DFT results

- amorphous HfO2 on amorphous In3GaZn2O8, added N atom (bonded to 2 O at 1.23 to 1.26 Å with an angle of 115°; 1.5 Å into the amorphous In3GaZn2O8 from the interface) at N on O's site with added H (charge +6; 1.2 Å into the amorphous In3GaZn2O8 from the interface) in a stack: HSE (remark: one small model of the interface; includes a wider rearrangement of the stack; atoms move off their sites) IAO partial charge on N in the ground state 0.31 e
- Si3N4/Si(001) interface, N atom (bonded to 3 Si at 1.72 to 1.94 Å; 2.5 Å from the defect's centre; 0.8 Å into the amorphous Si3N4 from the interface) at interstitial H (charge -1; 1.0 Å into the Si from the interface) in a stack: HSE (remark: one small model of the interface) IAO partial charge on N in the ground state -1.09 e